a-InGaZnO (In:Ga:Zn = 1:1:4), Zn atom (bonded to 4 O and 1 H; to 4 O without the defect; 1.70 Å from the defect) at an O vacancy with one H 4.2 Å away (charge -1; as H on metal; the missing O was bonded to 4 Zn; the metals nearest to the vacant site are Zn at 1.5 Å, Zn at 1.7 Å, In at 2.1 Å, Zn at 2.7 Å and Zn at 3.3 Å)
functional: r2SCAN
remark: not checked against measurements; a learned potential made the glass; it may ionize in a larger cell; metals trap two of the electrons, and in HSE06 such forms are almost never as stable as charge +1; without the cell's charged background, about 0.2 eV higher per unit of positive charge; with the core hole its sign may differ
initial-state contribution to the Zn 1s binding energy shift from the average over Zn atoms in the defect-free film: -0.09 eV
ΔEB(Zn 1s, initial state) with respect to the same site in the defect-free cell: -0.01 eV

a-HfO₂ with F coverage of 6.7 nm⁻², Cl atom (bonded to Hf of the surface) of reacted HCl (split into Cl (on Hf) and H (on O)), coverage 0.84 per nm²
functional: PBEsol ΔSCF on r2SCAN+rVV10 geometries
remark: its lab check passed, but had no case like this; one small patch, and a learned potential made the glass; the surface is metastable, as it has a lower form; other products may be lower
Cl 2p3/2 BE (vs. E_vac of the adsorbate-free surface, one-point calibration to experiment): 203.39 eV

interstitial N near the interface of SiO2 on Si3N4, 1.7 Å into the amorphous SiO2 from interface 1, bonded to 3 Si at charge +1, bonded to 2 Si at charge -3
functional: HSE06
remark: one site in one model; its depth differs with its charge
total spin magnetisation in charge state -1: 0.00 μ_B
shortest bond length of the N atom, to O, charge state -1: 1.477 Å
IAO partial charge on N (charge state -1): -0.70 e

indium monophosphide in F-43m, #216, ordered Ga-for-In substitution (1 per 8 In sites), neutral In7GaP8 cell of symmetry F-43m, in tension along [111], other stresses relaxed
functional: r2SCAN
tensile stress (true) at 1% extension: 1.17 GPa
tensile stress (true) at 2.5% extension: 2.89 GPa
tensile stress (true) at 5% extension: 5.62 GPa
tensile stress (true) at 7.5% extension: 8.10 GPa
tensile stress (true) at 10% extension: 10.2 GPa
tensile stress (true) at 12.5% extension: 11.7 GPa

a-InGaZnO (In:Ga:Zn = 3:2:1), Zn atom (bonded to 4 O; 3.73 Å from the defect) at an O vacancy with two H 2.1 and 4.1 Å away (charge +2; as one H on metal and a hydroxyl; the missing O was bonded to 1 In and 2 Ga; the metals nearest to the vacant site are Ga at 2.4 Å, In at 2.5 Å, Ga at 2.6 Å, In at 3.2 Å and In at 3.3 Å)
functional: r2SCAN
remark: such values missed their lab check; a learned potential made the glass
electric quadrupole interaction constant C_Q(⁶⁷Zn): -19.8 MHz
EFG tensor asymmetry: 0.38

MoPt2-type WPt₂
functional: r2SCAN
remark: not checked against measurements
W s contribution to the projected density of states at the Fermi level: 3 %
W-p fraction of the projected DOS at the Fermi energy: 1 %
W-d fraction of the projected DOS at the Fermi energy: 50 %
Pt s contribution to the projected density of states at the Fermi level: 3 %
Pt-p fraction of the projected DOS at the Fermi energy: 4 %
Pt-d fraction of the projected DOS at the Fermi energy: 39 %

monolayer WS₂, one impact of a neutral 15 eV Ar atom, incident along the normal, aimed at a point 0.1 Å from the middle of the widest gap between the top atoms, on a line that passes 1.73 Å from S at the top and 1.87 Å from S at the top, slab at 0 K, at the moment of the greatest force on the projectile
functional: r2SCAN
remark: not checked against measurements; one trajectory, not a mean
potential energy relative to the slab at rest and the projectile at infinity: 8.64 eV

Ga-Zn-O in the amorphous phase (Ga:Zn at. ratio 2:1), Ga atom (bonded to 4 O; 3.13 Å from the defect) at interstitial H (charge +1; as a hydroxyl; nearest metals Zn at 2.3 Å, Ga at 2.4 Å, Ga at 2.9 Å, Zn at 3.0 Å and Ga at 3.1 Å)
functional: HSE06 on r2SCAN geometries
remark: such values missed their lab check; a learned potential made the glass; includes a lasting rearrangement of the glass
⁷¹Ga quadrupolar coupling constant C_Q: 21.9 MHz